First-principles data

At the HSE06 level, a nearest-neighbor Ge$_{Ga}$–Li$_{Ga}$ pair in GaN (charge +1, spin 1, about C1 symmetry, nucleus: Ga with 4 N at 1.92 to 1.96 Å, 1.94 Å from the atom with the most spin) (remark: the isotropic part lacks core polarization) shows a ⁶⁹Ga isotropic hyperfine coupling of -51.8 MHz and an anisotropic part (A∥ − a$_{iso}$)/2 of the ⁶⁹Ga hyperfine interaction of 0.51 MHz. At the HSE06 level, Hf on Al's site next to Si on Al's site in wurtzite AlN (P63mc) (charge -1, spin 1/2, about Cs symmetry, nucleus: Si with 3 N at 1.85 to 1.87 Å and 1 Hf at 2.58 Å, part of the defect, 2.58 Å from the atom with the most spin) shows a Voronoi spin population of the atom of 0.161 electrons, a spin-up minus spin-down s occupation in the atom's PAW sphere of -0.012 electrons, a p-projected spin magnetization within the atom's PAW sphere of 0.016 electrons and a d-orbital spin population in the atom's PAW sphere of 0.022 electrons. According to r2SCAN+rVV10, one Y atom on unsupported monolayer hexagonal BN containing a Stone-Wales defect (at the site of strongest binding) (remark: the atom heals the defect) has a h above the central plane of the sheet of 2.36 Å, a Bader charge on the Y atom of 0.41 e, a μ_Y (Hirshfeld) of 0.64 Bohr magnetons, a spin moment of the whole cell (N↑ − N↓) of 1 Bohr magnetons, a minimum Y–N distance of 2.68 Å and a minimum Y–B distance of 2.73 Å. According to rev-vdW-DF2, atomic O on NbSi$_2$(10$\bar{1}$2), Si termination, precovered by 13.7 Si per nm² (supercell area of 1.53 nm²) (remark: this method missed its lab check on clean surfaces; the surface itself rearranges; the layer has a lower arrangement that the search missed) has a shift in adsorption energy vs. the clean surface (positive if weaker) of 0.15 eV. According to G0W0@ωB97X-D3(BJ)//ωB97X-D3(BJ), gaseous HfCl3I (name: trichloroiodohafnium) (remark: not checked against measurements) has an IE of occupied level 7, numbered from the top with degenerate levels merged of 14.2 eV, an IE of occupied level 8, numbered from the top with degenerate levels merged of 21.3 eV and an IE of occupied level 9, numbered from the top with degenerate levels merged of 25.0 eV. At the RPBE//rev-vdW-DF2 level, H$_2$O$_2$(ads) → 2 OH(ads) on Rh(111) with 11.9 preadsorbed O atoms per nm² (supercell area of 1.01 nm²) (remark: the clean surface's value is doubtful) shows a transition-state energy relative to that on the clean surface, both referenced to the gas phase of 0.39 eV. According to transition-state theory on rev-vdW-DF2 with r2SCAN+rVV10's prefactor, one Mg adatom on O/TiN(111) (θ_O = 1 ML, O on the sites of the next N layer) (remark: the same calculation in r2SCAN+rVV10 missed its lab check on barriers; an idealized termination) has a hopping rate per path in the easiest direction at 25 °C of 800 s⁻¹, a hopping rate per path in the easiest direction at 100 °C of 90000 s⁻¹, a hopping rate per path in the easiest direction at 250 °C of 2e+07 s⁻¹ and a hopping rate per path in the easiest direction at 400 °C of 3.9e+08 s⁻¹. At the RPBE on r2SCAN geometries level, substitutional Mn solute on the Au site at a coherent (111) twin boundary in Au (No. 225) (remark: not checked against measurements) shows a segregation energy at the site closest to the fault plane (negative = bound) of 0.015 eV and a segregation energy at the lowest-energy site near the fault (negative = bound) of 0.000 eV. At the detailed balance with unit sticking on r2SCAN+rVV10//rev-vdW-DF2 level, RuCp2 adsorbed on Ru(10-11) (remark: the same calculation in rev-vdW-DF2 missed its lab check on binding energies) shows a log10(k$_{des}$/s⁻¹) at 200 °C of -0.9. At the r²SCAN level, vacancy-mediated Ni diffusion in Mo$_3$Si (No. 223) (on the Mo sublattice, in a pair with one Mo vacancy) (remark: this method missed its lab check; an upper bound) shows an activation energy of diffusion at a fixed vacancy concentration of 1.72 eV. At the HSE06 level, a nearest-neighbor Al$_{Ge}$–N$_{Ge}$ pair in Ge (at the measured lattice, charge -1, spin 1/2, about Cs symmetry, nucleus: Ge with 4 Ge at 2.45 Å, 4.06 Å from the atom with the most spin) (remark: this charge is never the stable one; the isotropic part lacks core polarization) shows a ⁷³Ge Fermi contact hyperfine interaction of -15.7 MHz and a ⁷³Ge anisotropic hf coupling A$_{aniso}$ (A∥ = A$_{iso}$ + 2A_aniso) of -1.64 MHz. According to LAK on r2SCAN geometries, an O atom (neighbours Zn at 1.93 Å (which has 4 O), Zn at 1.94 Å (4 O), Zn at 1.96 Å (4 O), Zn at 2.05 Å (5 O); 2.56 Å from the defect) at an O vacancy (charge 0; the missing O was bonded to 1 Ga and 3 Zn; nearest metals Ga at 1.4 Å, Zn at 1.6 Å, Zn at 2.2 Å, Zn at 2.3 Å and Zn at 3.2 Å) in amorphous ternary oxide containing gallium and zinc in a mole ratio of 1 to 2 (remark: such values missed their lab check; a learned potential made the glass) has a ¹⁷O quadrupole coupling constant (C_Q) of -1.43 MHz and an EFG asymmetry parameter η of 0.61.